Computed values

Within harmonic transition-state theory on optB88-vdW//rev-vdW-DF2, the reaction Al(N(CH3)2)3F* → Al(N(CH3)2)3* + F* on Al-terminated γ-TiAl(110) (remark: the same calculation in rev-vdW-DF2 missed its lab check on barriers) is found to have a decadic logarithm of the forward rate coefficient in s⁻¹ at 200 °C of 6.7, a decadic logarithm of the forward rate coefficient in s⁻¹ at 300 °C of 8.0, a decadic logarithm of the forward rate coefficient in s⁻¹ at 400 °C of 8.9 and a log10 of the reverse rate coefficient in s⁻¹ per surface site at 300 °C, for unit coverages of the reacting species of 9.0.
the dissociation step *CH2C(O)CHC(CH)O → *CH2C(O)CHCO + *CH on the (111) facet of Rh was studied in harmonic transition-state theory on RPBE//rev-vdW-DF2, where its decadic logarithm of the forward rate coefficient in s⁻¹ at 200 °C equals 6.4, its decadic logarithm of the forward rate coefficient in s⁻¹ at 300 °C equals 7.6, its decadic logarithm of the forward rate coefficient in s⁻¹ at 400 °C equals 8.4 and its log10 of the reverse rate coefficient in s⁻¹ per surface site at 300 °C, for unit coverages of the reacting species equals 3.6.
the reaction C2H5* + O* → C2H4* + OH* on Ir(211) was studied in harmonic transition-state theory on RPBE//rev-vdW-DF2, where its log10 k_fwd (s⁻¹ per site, unit coverages) at 200 °C equals -1.7, its log10 k_fwd (s⁻¹ per site, unit coverages) at 300 °C equals 0.8, its log10 k_fwd (s⁻¹ per site, unit coverages) at 400 °C equals 2.6 and its log10 of the reverse rate coefficient in s⁻¹ per surface site at 300 °C, for unit coverages of the reacting species equals -1.5.
CH3NH2* → CH3NH* + H* on Al/Ir-terminated IrAl(110) was studied in harmonic transition-state theory on optB88-vdW//rev-vdW-DF2 (remark: the same calculation in rev-vdW-DF2 missed its lab check on barriers), where its decadic logarithm of the forward rate coefficient in s⁻¹ at 200 °C equals 5.3, its decadic logarithm of the forward rate coefficient in s⁻¹ at 300 °C equals 6.7, its decadic logarithm of the forward rate coefficient in s⁻¹ at 400 °C equals 7.7, its log10 of the reverse rate coefficient in s⁻¹ per surface site at 300 °C, for unit coverages of the reacting species equals 4.0 and its log₁₀ of the surface reaction probability per collision from the gas phase at 300 °C equals -1.2.
Within harmonic transition-state theory on optB88-vdW//rev-vdW-DF2, the reaction Cu(dmap)2* → Cu(CH3N(CH3)CH2CH(CH2)O)(dmap)* + H* on Al-terminated θ-CuAl2(001) precovered with 1.6 dmap per nm² (1.83 nm² cell, dmap: 1-dimethylamino-2-propoxide) (remark: the same calculation in rev-vdW-DF2 missed its lab check on clean surfaces' barriers; the layer rearranges into a higher form than its reference, and a lower one may exist; the surface itself rearranges; a lower path, on which other bonds change too, may exist; may be too fast, as any rise to the separated fragments isn't counted) is found to have a decadic logarithm of the forward rate coefficient in s⁻¹ at 200 °C of -12.1, a decadic logarithm of the forward rate coefficient in s⁻¹ at 300 °C of -7.7 and a decadic logarithm of the forward rate coefficient in s⁻¹ at 400 °C of -4.6.
SiH2F2* → SiH2F* + F* on the Si-terminated CoSi2(111) surface was studied in harmonic transition-state theory on RPBE//rev-vdW-DF2, where its decadic logarithm of the forward rate coefficient in s⁻¹ at 200 °C equals 0.0, its decadic logarithm of the forward rate coefficient in s⁻¹ at 300 °C equals 2.0, its decadic logarithm of the forward rate coefficient in s⁻¹ at 400 °C equals 3.4, its log10 of the reverse rate coefficient in s⁻¹ per surface site at 300 °C, for unit coverages of the reacting species equals 1.7 and its log₁₀ of the surface reaction probability per collision from the gas phase at 300 °C equals -14.2.
the reaction cyclo[C(CH2CH3)CH(O)CHCHCHCH]* → PhEt* + O* on Ru(10-11) (PhEt: ethylbenzene) was studied in harmonic transition-state theory on RPBE//rev-vdW-DF2, where its decadic logarithm of the forward rate coefficient in s⁻¹ at 200 °C equals 9.7, its decadic logarithm of the forward rate coefficient in s⁻¹ at 300 °C equals 10.3, its decadic logarithm of the forward rate coefficient in s⁻¹ at 400 °C equals 10.8 and its log10 of the reverse rate coefficient in s⁻¹ per surface site at 300 °C, for unit coverages of the reacting species equals -1.0.
the reaction CH3Cl* → CH3* + Cl* on Si-terminated hexagonal MoSi2(10-11) was studied in harmonic transition-state theory on optB88-vdW//rev-vdW-DF2 (remark: the same calculation in rev-vdW-DF2 missed its lab check on barriers), where its decadic logarithm of the forward rate coefficient in s⁻¹ at 200 °C equals 1.5, its decadic logarithm of the forward rate coefficient in s⁻¹ at 300 °C equals 3.2, its decadic logarithm of the forward rate coefficient in s⁻¹ at 400 °C equals 4.4, its log10 of the reverse rate coefficient in s⁻¹ per surface site at 300 °C, for unit coverages of the reacting species equals -11.2 and its log₁₀ of the surface reaction probability per collision from the gas phase at 300 °C equals -7.9.
Within harmonic transition-state theory on rev-vdW-DF2, MoO2I2* dissociation to MoOI2* + O* at the (321) surface of molybdenum (remark: this method missed its lab check on barriers; it probably has a faster way to split; further bonds break past the saddle) is found to have a decadic logarithm of the forward rate coefficient in s⁻¹ at 200 °C of 10.5, a decadic logarithm of the forward rate coefficient in s⁻¹ at 300 °C of 10.8, a decadic logarithm of the forward rate coefficient in s⁻¹ at 400 °C of 11.1 and a log₁₀ of the surface reaction probability per collision from the gas phase at 300 °C of 0.0.
the surface reaction CH3C(CH)N(ads) + O(ads) → CH3C(C)N(ads) + OH(ads) on Co(0001) was studied in harmonic transition-state theory on RPBE//rev-vdW-DF2, where its log10 k_fwd (s⁻¹ per site, unit coverages) at 200 °C equals 0.9, its log10 k_fwd (s⁻¹ per site, unit coverages) at 300 °C equals 3.0, its log10 k_fwd (s⁻¹ per site, unit coverages) at 400 °C equals 4.6 and its log10 of the reverse rate coefficient in s⁻¹ per surface site at 300 °C, for unit coverages of the reacting species equals 6.1.
Within harmonic transition-state theory on optB88-vdW//rev-vdW-DF2, H abstraction from adsorbed AlH3(N(CH3)3), giving AlH2(N(CH3)3)* + H*, on Ni(111) (remark: the same calculation in rev-vdW-DF2 missed its lab check on barriers; it probably has a faster way to split) is found to have a decadic logarithm of the forward rate coefficient in s⁻¹ at 200 °C of 13.0, a decadic logarithm of the forward rate coefficient in s⁻¹ at 300 °C of 13.1, a decadic logarithm of the forward rate coefficient in s⁻¹ at 400 °C of 13.1, a log10 of the reverse rate coefficient in s⁻¹ per surface site at 300 °C, for unit coverages of the reacting species of 11.2 and a log₁₀ of the surface reaction probability per collision from the gas phase at 300 °C of 0.0.
SiClF3* → SiF3* + Cl* on the Si-terminated TaSi2(10-12) surface was studied in harmonic transition-state theory on RPBE//rev-vdW-DF2 (remark: the reactant is unbound in this method, so this means little), where its decadic logarithm of the forward rate coefficient in s⁻¹ at 200 °C equals 4.2, its decadic logarithm of the forward rate coefficient in s⁻¹ at 300 °C equals 5.6 and its decadic logarithm of the forward rate coefficient in s⁻¹ at 400 °C equals 6.5.
the reaction Al(C2H5)3Br* + ScBr2* → Al(C2H5)2Br* + Sc(C2H5)Br2* on the Al/Sc-terminated Al3Sc(111) surface was studied in harmonic transition-state theory on optB88-vdW//rev-vdW-DF2 (remark: the same calculation in rev-vdW-DF2 missed its lab check on barriers; the saddle is only one stage's, and another may be higher; DFT didn't follow the whole path), where its log10 k_fwd (s⁻¹ per site, unit coverages) at 200 °C equals 8.7, its log10 k_fwd (s⁻¹ per site, unit coverages) at 300 °C equals 9.2, its log10 k_fwd (s⁻¹ per site, unit coverages) at 400 °C equals 9.6 and its log10 of the reverse rate coefficient in s⁻¹ per surface site at 300 °C, for unit coverages of the reacting species equals 3.2.
Within harmonic transition-state theory on rev-vdW-DF2, the reaction W((CH3)3CN)(N(CH3)2)2* → W(N(CH3)2)2* + (CH3)3CN* on W(110) (remark: this method missed its lab check on barriers) is found to have a decadic logarithm of the forward rate coefficient in s⁻¹ at 200 °C of 1.3, a decadic logarithm of the forward rate coefficient in s⁻¹ at 300 °C of 3.2, a decadic logarithm of the forward rate coefficient in s⁻¹ at 400 °C of 4.5 and a log10 of the reverse rate coefficient in s⁻¹ per surface site at 300 °C, for unit coverages of the reacting species of -7.7.
the dissociation of CH2NH2* into CHNH2* and H* on N-terminated ε-TaN(10-11) was studied in harmonic transition-state theory on optB88-vdW//rev-vdW-DF2 (remark: the same calculation in rev-vdW-DF2 missed its lab check on barriers), where its decadic logarithm of the forward rate coefficient in s⁻¹ at 200 °C equals 5.4, its decadic logarithm of the forward rate coefficient in s⁻¹ at 300 °C equals 6.7, its decadic logarithm of the forward rate coefficient in s⁻¹ at 400 °C equals 7.6 and its log10 of the reverse rate coefficient in s⁻¹ per surface site at 300 °C, for unit coverages of the reacting species equals 0.9.
Within harmonic transition-state theory on optB88-vdW//rev-vdW-DF2, the splitting of surface-bound SiBr3 into surface-bound SiBr2 and one bromine adatom on the silicon/titanium-terminated (131) face of C54 TiSi2 (a-axis shortest, c-axis longest) (remark: the same calculation in rev-vdW-DF2 missed its lab check on barriers; a reactant or product has no intact minimum; further bonds break past the saddle) is found to have a decadic logarithm of the forward rate coefficient in s⁻¹ at 200 °C of 12.3, a decadic logarithm of the forward rate coefficient in s⁻¹ at 300 °C of 12.4 and a decadic logarithm of the forward rate coefficient in s⁻¹ at 400 °C of 12.4.
C2H5* → C2H4* + H* on the Si-terminated tetragonal WSi2(112) surface was studied in harmonic transition-state theory on RPBE//rev-vdW-DF2, where its decadic logarithm of the forward rate coefficient in s⁻¹ at 200 °C equals -6.5, its decadic logarithm of the forward rate coefficient in s⁻¹ at 300 °C equals -3.1, its decadic logarithm of the forward rate coefficient in s⁻¹ at 400 °C equals -0.7 and its log10 of the reverse rate coefficient in s⁻¹ per surface site at 300 °C, for unit coverages of the reacting species equals 0.7.
Within harmonic transition-state theory on r2SCAN+rVV10//rev-vdW-DF2, the reaction Ir(acac)3* + H* → Ir(acac)2* + Hacac* on Si-terminated IrSi(011) (axes b < a < c) (Hacac: acetylacetone (enol), acac: acetylacetonate) (remark: the same calculation in rev-vdW-DF2 missed its lab check on barriers; only an estimate, as no saddle converged) is found to have a log10 k_fwd (s⁻¹ per site, unit coverages) at 200 °C of -7.9, a log10 k_fwd (s⁻¹ per site, unit coverages) at 300 °C of -4.1, a log10 k_fwd (s⁻¹ per site, unit coverages) at 400 °C of -1.4 and a log10 of the reverse rate coefficient in s⁻¹ per surface site at 300 °C, for unit coverages of the reacting species of -31.5.
the reaction NO* → N* + O* on Si-terminated NbSi2(10-12) was studied in harmonic transition-state theory on RPBE//rev-vdW-DF2 (remark: the surface itself rearranges), where its decadic logarithm of the forward rate coefficient in s⁻¹ at 200 °C equals 10.3, its decadic logarithm of the forward rate coefficient in s⁻¹ at 300 °C equals 10.9, its decadic logarithm of the forward rate coefficient in s⁻¹ at 400 °C equals 11.2 and its log10 of the reverse rate coefficient in s⁻¹ per surface site at 300 °C, for unit coverages of the reacting species equals -15.9.
Within harmonic transition-state theory on optB88-vdW//rev-vdW-DF2, SiH2Cl2* dissociation to SiHCl2* + H* at the (111) surface of copper (remark: the same calculation in rev-vdW-DF2 missed its lab check on barriers) is found to have a decadic logarithm of the forward rate coefficient in s⁻¹ at 200 °C of 13.0, a decadic logarithm of the forward rate coefficient in s⁻¹ at 300 °C of 13.0, a decadic logarithm of the forward rate coefficient in s⁻¹ at 400 °C of 13.1, a log10 of the reverse rate coefficient in s⁻¹ per surface site at 300 °C, for unit coverages of the reacting species of 9.2 and a log₁₀ of the surface reaction probability per collision from the gas phase at 300 °C of -0.4.
the reaction NH* → H* + N* on Ni/Si-terminated NiSi(010) (axes b < a < c) was studied in harmonic transition-state theory on rev-vdW-DF2 (remark: this method missed its lab check on barriers), where its decadic logarithm of the forward rate coefficient in s⁻¹ at 200 °C equals 0.3, its decadic logarithm of the forward rate coefficient in s⁻¹ at 300 °C equals 2.6, its decadic logarithm of the forward rate coefficient in s⁻¹ at 400 °C equals 4.2 and its log10 of the reverse rate coefficient in s⁻¹ per surface site at 300 °C, for unit coverages of the reacting species equals 3.1.
breakdown of Rh(CH2CHCH2)2(CH2CHCH) already adsorbed on Al/Rh-terminated RhAl(110) into Rh(CH2CHCH2)2* and CH2CHCH* was studied in harmonic transition-state theory on optB88-vdW//rev-vdW-DF2 (remark: the same calculation in rev-vdW-DF2 missed its lab check on barriers), where its decadic logarithm of the forward rate coefficient in s⁻¹ at 200 °C equals 9.3, its decadic logarithm of the forward rate coefficient in s⁻¹ at 300 °C equals 10.1, its decadic logarithm of the forward rate coefficient in s⁻¹ at 400 °C equals 10.7 and its log10 of the reverse rate coefficient in s⁻¹ per surface site at 300 °C, for unit coverages of the reacting species equals 7.5.
MoO2Cl2* → MoO2Cl* + Cl* on the Si-terminated Mo3Si(110) surface was studied in harmonic transition-state theory on RPBE//rev-vdW-DF2 (remark: it probably has a faster way to split), where its decadic logarithm of the forward rate coefficient in s⁻¹ at 200 °C equals 12.9, its decadic logarithm of the forward rate coefficient in s⁻¹ at 300 °C equals 12.9, its decadic logarithm of the forward rate coefficient in s⁻¹ at 400 °C equals 12.9, its log10 of the reverse rate coefficient in s⁻¹ per surface site at 300 °C, for unit coverages of the reacting species equals 7.0 and its log₁₀ of the surface reaction probability per collision from the gas phase at 300 °C equals 0.0.
Mo(NH)(OH)* → MoO(NH)* + H* on the Mo/N-terminated β-Mo2N(001) surface was studied in harmonic transition-state theory on r2SCAN+rVV10//rev-vdW-DF2 (remark: the same calculation in rev-vdW-DF2 missed its lab check on barriers), where its decadic logarithm of the forward rate coefficient in s⁻¹ at 200 °C equals 4.1, its decadic logarithm of the forward rate coefficient in s⁻¹ at 300 °C equals 5.6, its decadic logarithm of the forward rate coefficient in s⁻¹ at 400 °C equals 6.6 and its log10 of the reverse rate coefficient in s⁻¹ per surface site at 300 °C, for unit coverages of the reacting species equals -0.7.